Simulation summary

compound & symmetry & system & theory & work function [eV] & expt. \\
\hline
Co$_{2}$WN$_{3}$ (010) & Imm2, no. 44 & - & r²SCAN & 4.66 & - \\
AuMoN$_{2}$ (21$\bar{3}$0) & P6$_{3}$/mmc, no. 194 & - & GGA-PBEsol & 5.11 & - \\
MgB$_{2}$C$_{2}$ (001) & Cmce, no. 64 & - & GGA-PBEsol & 3.75 & - \\
KAu$_{3}$Ga$_{4}$ (102) & P4/mmm, no. 123 & - & r²SCAN & 3.74 & - \\
Mo$_{2}$Te$_{3}$ (001) & P2$_{1}$/m, no. 11 & - & rev-vdW-DF2 & 4.28 & - \\
Pd$_{5}$AgAu$_{3}$In (113) & P4/nmm, no. 129 & - & r²SCAN & 4.82 & - \\
PdSn$_{4}$ (01$\bar{1}$2) & P3$_{1}$21, no. 152 & - & r²SCAN & 4.29 & - \\
Cs2Hf4Ta2N9 & C2/m & (001) surface & r2SCAN+rVV10 & 2.22 & - \\
L12 ZrAl$_{3}$ (221) & Pm$\bar{3}$m, no. 221 & - & r²SCAN & 4.16 & ZrAl3 (phase not stated): work function = 3.31 eV (1400 K, approximate) \\
NaLa2Sb2Se2I & P4/nmm & (001) surface & r2SCAN+rVV10 & 4.00 & - \\
CoNi$_{2}$B$_{3}$ (190) & Cmcm, no. 63 & - & r²SCAN & 5.21 & - \\
alpha-RhBi$_{4}$ (100) & - & - & r2SCAN+rVV10 & 3.94 & - \\
NbFeSi$_{2}$ (100) & Pbam, no. 55 & - & r²SCAN & 4.13 & - \\
SrIrIn$_{4}$ (011) & Pmma, no. 51 & - & r²SCAN & 2.90 & - \\
Pt5Ga3 & Pbam & (041) surface & r²SCAN & 5.14 & - \\
ScTiCo$_{2}$Si$_{2}$ (100) & P2$_{1}$/m, no. 11 & - & r²SCAN & 3.57 & - \\
Hf$_{2}$V$_{3}$Re (21$\bar{3}$0) & P6$_{3}$/mmc, no. 194 & - & r²SCAN & 3.62 & - \\
BaSrScGaSnO$_{3}$ (100) & P4/nmm, no. 129 & - & r²SCAN & 2.48 & - \\
Fe$_{2}$Pt$_{3}$Al (11$\bar{2}$) & C2/m, no. 12 & - & r²SCAN & 4.83 & - \\
Ta$_{3}$Co$_{3}$GaSb$_{2}$ (010) & Imm2, no. 44 & spin-restricted & r²SCAN & 4.57 & - \\
BaHg (321) & Pm$\bar{3}$m, no. 221 & - & r²SCAN & 2.43 & - \\
Ru$_{2}$AlSi$_{2}$ (103) & P4/mmm, no. 123 & - & r²SCAN & 4.79 & - \\
HfTi$_{2}$N$_{3}$ (11$\bar{2}$) & C2/m, no. 12 & - & r²SCAN & 2.40 & - \\
ErScNi (010) & Pmc2$_{1}$, no. 26 & another termination, nonmagnetic calculation & r²SCAN & 2.75 & - \\
Pt4InGe3 & Cmc21 & (100) surface & r²SCAN & 4.73 & - \\
TiTaN$_{2}$ (10$\bar{1}$2) & P6$_{3}$/mmc, no. 194 & - & r²SCAN & 3.82 & - \\
MgBeC (001) & P4/nmm, no. 129 & - & r2SCAN+rVV10 & 2.36 & - \\
La6Rh5 & Pnnm & (001) surface & r²SCAN & 2.43 & - \\
La$_{2}$GeS (10$\bar{1}$4) & R$\bar{3}$m, no. 166 & - & r2SCAN+rVV10 & 3.41 & - \\
MgTiPd$_{2}$ (331) & Fm$\bar{3}$m, no. 225 & - & r²SCAN & 3.99 & - \\
Sc$_{2}$ZrRe$_{5}$ (10$\bar{1}$1) & R$\bar{3}$m, no. 166 & - & r²SCAN & 3.82 & - \\
Ti5NbC6 & C2/m & (10-1) surface & r²SCAN & 4.20 & - \\